With r2SCAN+rVV10, we obtain for a free-standing (010) film of 8 cation layers cut from polar orthorhombic (Pca21) Hf0.5Zr0.5O2 (polar axis c, Hf and Zr in alternate planes, bare) (remark: the same calculation in HSE06 missed its lab check; the k-mesh can miss a band edge) an ionisation energy I from bulk Ev (mean of top and bottom faces) of 7.68 eV. Calculations on a freestanding (110)-oriented tetragonal HfO2 (P42/nmc) thin film with a thickness of 4 cation layers (indices in the a, b, c = 3.6, 3.6, 5.2 Å setting, adsorbate-free, no symmetry breaking allowed) with one-shot HSE06 on r2SCAN+rVV10 orbitals and geometries (remark: not checked against measurements; keeps its phase only while its symmetry is held; the k-mesh can miss a band edge) yield an average ionization potential of the two surfaces of 8.20 eV, an electron affinity averaged over both surfaces of 3.28 eV and a calculated electronic band gap (counting any surface states) of 4.92 eV. Calculations on a free-standing (111) film of 5 cation layers cut from polar orthorhombic (Pca21) ZrO2 (polar axis c, with 1 × (O replaced by N on the positive face and H⁺ added on the negative face) per 46 Å² cell) with r2SCAN+rVV10 (remark: not checked against measurements; sensitive to the arrangement of H; the k-mesh can miss a band edge) yield an ionization potential E_vac − E_VBM at the positively polarized surface of 6.68 eV, an ionization potential (IP) of the negative polar face of 6.27 eV, an EA of the positively polarized surface of 2.51 eV, an Eea (negatively polarised face) of 2.10 eV and a calculated electronic band gap (counting any surface states) of 4.17 eV.